Calculated properties

CaCdPH (space group P63mc) | SevenNet-0 (machine-learned potential) | volume per atom: 19.1 Å^3/atom
NaLaHfO4 (space group P4/nmm, #129), same cell size and shape as NaLaTiO4 | GGA-PBEsol | min. optical phonon freq. at Γ (imag. as negative): -42.38 cm^-1 | direction-averaged optical dielectric constant: 4.138 | direction-averaged n(0): 2.034 | optical anisotropy Δn (ne − no): -0.046
Mg3Y6Cu2Ni (space group Cmmm, #65), under biaxial strain of +1% in the (010) plane | GGA-PBEsol | near-Fermi-level density of states (DOS, window half-width ≈ 0.4 eV): 0.848 states/eV per atom | E_strain: 1.085 meV per atom | half-trace of the in-plane stress tensor (compression negative): 0.782 GPa
K2Li2TiS4 (space group C222) | SevenNet-0 (machine-learned potential) | heat of formation: -1.40 eV per atom
Y2ScAlO6 (space group C2/m, #12) | r²SCAN | heat of formation: -3.69 eV per atom
TaWSe3Te (space group P3m1), +3% biaxial strain in the (0001) plane, other dimensions held | r2SCAN+rVV10 | min. optical phonon freq. at Γ (imag. as negative): 17.11 cm^-1
Ba2LaNbO6 (space group R-3) | GGA-PBEsol (remark: without LO-TO splitting) | highest phonon wavenumber at q = 0 (without LO–TO splitting): 754 cm^-1
Be4S3O (space group P-43m, #215) | r²SCAN | volume per atom: 12.2 Å^3/atom
Li2CrOBr5 (space group Cm, #8) | r2SCAN+rVV10 | magnetic moment: 0.11 Bohr magnetons per atom
W2Al (space group I4/mcm, #140) | GGA-PBEsol (remark: without LO-TO splitting) | highest phonon wavenumber at q = 0 (without LO–TO splitting): 545 cm^-1
W2GeC (space group P6_3/mmc, #194) | vdW-DF2 | near-Fermi-level density of states (DOS, window half-width ≈ 0.2 eV): 0.562 states/eV per atom
Sb4Se3 (space group R-3m), at 2 GPa | rVV10 | a-axis length: 4.185 Å | lattice constant c: 39.21 Å | ρ: 6.063 g/cm3 | mean distance to the closest neighbouring atom: 2.896 Å | distance from antimony to the closest atom in its first coordination shell: 2.858 Å | longest Sb–X distance (X = first-shell neighbor): 3.033 Å
Cs2CdGeS4 (space group I-4, #82) | GGA-PBEsol | volume per atom: 29.7 Å^3/atom
LaInGaSn (space group Pmmm, #47) | GGA-PBEsol | bulk modulus: 63 GPa
Rb3PSe4 (space group I-43m, #217), same cell size and shape as Rb3SbSe4 | HSE | theoretical VBM–CBM gap: 2.86 eV
Pd2Au2Zn (space group I4/mmm, #139) | PET-OMat-S (machine-learned potential) | elastic constant C44: 56.26 GPa | isotropic Poisson ratio (VRH): 0.383 | polycrystalline longitudinal sound velocity: 3.683 km s⁻¹ | isotropic aggregate VS: 1.604 km s⁻¹ | ΘD (elastic): 214.0 K
Ag3TaSe4 (space group P-43m, #215) | GGA-PBEsol (remark: without LO-TO splitting) | highest phonon wavenumber at q = 0 (without LO–TO splitting): 250 cm^-1
Ni2Te (space group Cmcm, #63), under biaxial strain of +0.5% in the (010) plane | HSE12 | theoretical VBM–CBM gap: 0.00 eV
Rb2AuH5 (space group I4mm) | HSE (remark: without LO-TO splitting) | highest phonon wavenumber at q = 0 (without LO–TO splitting): 2093 cm^-1
AlB5N6 (space group R3) | GGA-PBEsol | ΘD (elastic): 1540 K
Ti2CuAg3 (space group P-6m2, #187), under biaxial strain of +0.75% in the (11-20) plane | HSE | volume per atom: 16.3 Å^3/atom
RbLiS (space group P4/nmm, #129) | WC | conduction-band effective mass: 0.31 m_0
ZrTiPt (space group Imma, #74) | HSE (remark: doubtful: it includes the strain energy of another functional's geometry) | heat of formation: -0.88 eV per atom
ordered GaAs0.875Sb0.125 (space group P-4m2, #115), same cell size and shape as In8As7Sb | r2SCANh | theoretical VBM–CBM gap: 0.16 eV